First-principles data

Q: What does LDA give for Sn₈AuNi(010) (C222) (film thickness 17.1 Å)?
A: The surface energy is 0.52 J m-2.